DFT results

DFT (r2SCAN) run on La2Au4Al3Si [P-4m2] finished: volume per atom = 20.5 A^3/atom
DFT (r2SCAN) run on Ti2NiRh2CuAl2 [P-4m2] finished: average Bader charge of Ti = 1.46 e, average Bader charge of Ni = -0.91 e, average Bader charge of Rh = -2.25 e, average Bader charge of Cu = -0.80 e, average Bader charge of Al = 1.64 e
r2SCAN+U+rVV10 run on NH4Ti(C2O4)2·2H2O [P6422] finished: average Bader charge of N = -1.20 e, average Bader charge of H = 0.57 e, average Bader charge of Ti = 2.14 e, average Bader charge of C = 1.74 e, average Bader charge of O = -1.25 e
r2SCAN+rVV10 run on C8H6CrO4 [P-1] finished: modulus of rigidity (G) = 4.7 GPa, E = 12.4 GPa, Poisson's ratio = 0.31, density ρ = 1.75 g/cm3, bulk modulus = 11.0 GPa, universal anisotropy index A^U = 2.6
DFT (r2SCAN) run on CrPd12Ga3 [P4/mmm] finished: ⟨V_Bader⟩(Cr) = 10.6 Å³, ⟨V_Bader⟩(Pd) = 15.7 Å³, ⟨V_Bader⟩(Ga) = 12.0 Å³
DFT (r2SCAN) run on Th2OsInPb [P21/m] finished: Re εr at 633 nm wavelength = -4.0, absorptive part ε2 of the complex permittivity for 633 nm light = 21
r2SCAN+rVV10 run on CsAm2Cl8 [C2/m] finished: magnetic moment = 1.00 μB per atom
DFT (r2SCAN) run on YbPdAl [Pnma] finished: Yb 5d projected DOS at the Fermi level (states/eV per Yb atom) = 0.46, Yb 4f projected DOS at the Fermi level (states/eV per Yb atom) = 1.37, Pd 4d projected DOS at the Fermi level (states/eV per Pd atom) = 0.18, Al 3p projected DOS at the Fermi level (states/eV per Al atom) = 0.55
DFT (r2SCAN) run on rock salt ZnSe finished: elastic stiffness C11 = 129 GPa, elastic stiffness C12 = 58.0 GPa, elastic stiffness C44 = 45.5 GPa
r2SCAN + spin-orbit coupling run on SrCa2US6 [R3] finished: valence-band spin-splitting energy = 44 meV, conduction band spin-splitting energy = 12 meV
DFT (r2SCAN) run on Y3Au2Zn3 [Cmcm] finished: absorption cross section per particle volume (C_abs/V) for a small sphere immersed in water, 400 to 700 nm = 30 μm²/μm³, absorption cross section per particle volume (C_abs/V) for a small sphere immersed in water, 700 to 1350 nm = 4.3 μm²/μm³
DFT (r2SCAN) run on Sc5RhCu4 [P4/mmm] finished: 3d-projected electron count per Sc site in the occupied bands = 1.9, barycentre of the filled part of the Sc 3d band referenced to the Fermi energy = -2.06 eV, 4d-projected electron count per Rh site in the occupied bands = 8.4, barycentre of the filled part of the Rh 4d band referenced to the Fermi energy = -2.92 eV, 3d-projected electron count per Cu site in the occupied bands = 9.7, barycentre of the filled part of the Cu 3d band referenced to the Fermi energy = -3.37 eV